Compound, Space group, Case, Method, Result
orthorhombic Hf1 N5 Ti4, "Immm, orthorhombic", at 4 GPa, optB88-vdW, mean atomic volume 9.9 Å^3/atom
monoclinic Mo5 Ta1, "P2/m, monoclinic", -, EAM (force field), mean atomic volume 15.9 Å^3/atom
zinc-blende ZnSe, F-43m, -1% biaxial strain in the (111) plane, GGA-PBE, frequency of the lowest Γ-point optical mode (negative values denote imaginary frequencies) 197.8 cm-1
hexagonal Ge1 Si1, "P-6m2, hexagonal", -1.5% (10-10) biaxial strain, Tersoff (force field), strain-induced change in total energy 5.733 meV/atom; average in-plane stress (tensile positive) -2.933 GPa
tetragonal BaTiO3, "P4mm, tetragonal", -0.75% (001) biaxial strain, PET-MAD-S 1.6 (machine-learned potential), strain-induced change in total energy 1.269 meV/atom; average in-plane stress (tensile positive) -2.072 GPa
tetragonal Al1 Nb1 O6 Pb2, "P4/mmm, tetragonal", +1.5% (001) biaxial strain, HSE06@PBE, calculated energy band gap 2.21 eV
tetragonal Co2 O5 Sr2, "P4/mmm, tetragonal", opposite spins on successive (100) layers, GGA-PBEsol, net magnetic moment μ 0.04 μB/atom
Al4Te2SeS, P3m1, "+3% biaxial strain in the (0001) plane, other dimensions held", B3PW91, calculated min. direct gap 2.054 eV